DFT results

(051)-oriented MoPt2-type VPt2 surface by r2SCAN → surface energy 2.20 J/m²
(10-17)-oriented NaInTe2 surface in R-3m, no. 166 by r2SCAN+rVV10 → surface energy 0.35 J/m²
Ba2PdH4 in P21/c, (221) surface by r2SCAN+rVV10 → surface energy 0.65 J/m²
(103)-oriented NdFe2Si2 surface in I4/mmm, no. 139 by r2SCAN → surface energy 1.47 J/m²